DFT results

ordered Cd0.25Mg0.75Se0.25Te0.5S0.25 in Pmm2, no. 25 by WC (remark: doubtful: it includes the strain energy of another functional's geometry) => enthalpy of mixing ΔH_mix from the Pmm2 end members CdMg3SeTe3 and CdMg3SeS3 10.01 meV atom⁻¹
ordered Cd0.25Mg0.75Se0.25Te0.25S0.5 in Pmm2, no. 25 by PBE (remark: doubtful: it includes the strain energy of another functional's geometry) => enthalpy of mixing ΔH_mix from the Pmm2 end members CdMg3SeTe3 and CdMg3SeS3 35.48 meV atom⁻¹